PBE0 predicts that the La–Sr complex (La_Zr–Sr_Hf) in ordered Hf₀.₅Zr₀.₅O₂ (Pc, no. 7) (an ordered alloy) (remark: the host may rearrange around La_Zr–Sr_Hf(+2); the host may rearrange around La_Zr–Sr_Hf(+1)) has a transition level above valence band (+2/+1) of 0.84 eV.
HSE06 hybrid DFT gives Ag on Zn's site in AgZn3GaS5 (P1) (site 1a at 0.01 0.79 0.41) (remark: further charges may be stable) a transition level above valence band (0/-1) of 0.44 eV and a transition level below conduction band (0/-1) of 2.41 eV.